r²SCAN gives a (001) slab of Hf₂Ta₂C₃ in C2/m (10.6 Å thick layer) a work function of 3.9 eV.
HSE06 gives Hf substituting for Y (site 1 of 3) in Y6NiI10 in P-1 (1 in 12) a substitution energy of 2.4 eV.
HISS gives a (001) slab of Ca₂BN₂F in Pnma (9.9 Å thick layer) an electron affinity of 1.4 eV.
HSE12s predicts that the (100) surface of Cs2RbI3 in Immm (5.3 Å film) (remark: doubtful: it includes the strain energy of another functional's geometry) has a surface energy of 0.1 J/m2.
TM predicts that neutral antisite Ni on the Co sublattice (next to 8 Co and 4 Fe) in Fe₂Co₅Ni in I4/mmm (32-atom cell, chemical potentials of the pure elements) (remark: doubtful: it includes the strain energy of another functional's geometry) has a defect formation energy of -0.1 eV.
LDA gives TaN in P63/mmc a density of states within about 0.4 eV of the Fermi level of 0.183 states/eV per atom.
PBEsol gives neutral antisite Pt on the Co sublattice in FeCoPt₂ in Cm (supercell size: 36 atoms) a mean outward shift of the defect site's first shell of neighbours of 0.045 Å and a largest shift of a host atom of 0.081 Å.
PET-OMat-S (machine-learned potential) predicts that the (100) surface of V8W in I4/mmm (8.9 Å film) has a surface energy of 2.5 J/m2.
HISS predicts that a (112̄0) slab of ScCuSe₂ in P3m1 (15.5 Å thick layer) has a theoretical band gap of 2.2 eV.
PET-OMat-S (machine-learned potential) predicts that a neutral missing Sn atom (site 1 of 2) in SnGe₃ in C2 (supercell size: 36 atoms, chemical potential limit: Sn-rich) has a defect formation energy of 2.2 eV.
PBEsol gives Co3OsGa in Cm an energy of formation of 0.0 eV/atom.
HISS+SOC predicts that the (100) surface of AgPSe in Pnma (6.1 Å film) has an ionization energy of 4.9 eV.
SevenNet-l3i5 (machine-learned potential) gives a (110) slab of Rb₂AcOsO₆ in Fm3̄m (6.1 Å thick layer) a surface energy of 0.6 J/m2.
r²SCAN gives a neutral missing N atom in Mg₃MnN₃ in P3̄ (supercell size: 42 atoms) a net spin moment of the cell of 1 μB and a largest spin moment on one atom of 3.224 μB.
r²SCAN predicts that Ga substituting for Si in HfNi4Si2 in P42/mnm (1 in 8) has a lattice constant a of 6.900 Å, a lattice constant c of 3.653 Å, a mean distance from the doped site to its 6 nearest neighbours of 2.353 Å and a change in volume per atom of 0.786 %.
r²SCAN predicts that a (100) slab of Rh₄Ni₅ in I4/mmm (15.5 Å thick layer) has a mean distance to the nearest neighbour of 2.511 Å, a distance between the film's outermost nuclei of 14.21 Å and a shortest distance between two atoms of 2.365 Å.